Calculations on orthorhombic Ti3Sn7O20 (space group #65) with HSE06, with a core hole and no reference yield a mean O 1s binding energy with a core hole in HSE06 of 526.88 eV.
Calculations on orthorhombic BaCeO3 (space group #62) with HSE06, with a core hole and no reference yield a mean O 1s binding energy with a core hole in HSE06 of 525.70 eV.